First-principles data

IrZr₂ (I4/mcm), (101) surface, 4.3 Å thick layer
functional: r²SCAN
work function: 3.64 eV

C₂TaV (R3̄m)
functional: PET-MAD-S 1.6 (machine-learned potential)
volume: 10.0 Å³/atom

Al₃IrRh₂ (Cmmm), Rh_Al[0] defect (next to 2 Ir and 6 Rh), cell size N_atoms = 24
functional: DFT-LDA
mean outward relaxation of the nearest neighbours around the defect: 0.055 Å
maximum atomic displacement in the host lattice: 0.068 Å

Al₃AsP₂, slab model of the (100) surface, approximately 8 Å thick, {110} in cubic notation, with antimony replacing the outermost arsenic
functional: GGA-PBE
theoretical band-gap energy: 1.21 eV

TiSTe (P3m1), sheet, 1 layer
functional: PBE+D3(BJ)
mean nearest-neighbor separation: 2.525 Å
geometric thickness (center to center of the outermost atoms): 3.160 Å
cell parameter a: 3.529 Å

LiTi3S6 (P-3m1), Sn substituting for Ti (site 2 of 2), 1 in 9
functional: vdW-DF-C09
remark: doubtful
DOS within ~0.4 eV of EF: 0.344 states/eV per atom

AlInO₄Zn (R3m)
functional: GGA-PBEsol
theoretical band-gap energy: 1.79 eV

AlCu (R3̄m), (101̄0) surface, 6.4 Å thick layer
functional: PET-OMat-S (machine-learned potential)
surface energy γ: 1.05 J/m²

Ba₄OS₃ (Pm3̄m)
functional: MACE-MPA-0 (machine-learned potential)
remark: doubtful: the cell and its end members may not have kept one structure
mixing energy relative to BaO and BaS in the Fm3̄m structure: 125.5 meV atom⁻¹

wurtzite indium antimonide (P6₃mc), Pb_In defect, with 5.56% lead
functional: GGA-PBE
cell parameter a: 4.710 Å
unit-cell edge length c: 7.694 Å
average distance from the dopant site to its 4 nearest neighbors: 3.004 Å
relative variation of the volume per atom: 1.200 %

MoTe₄W (Pmma), 2D slab, 3-layer
functional: r²SCAN
E_vac − E_VBM: 4.84 eV

scandium aluminate (R3̄c)
functional: r²SCAN
me*: 2.25 m_e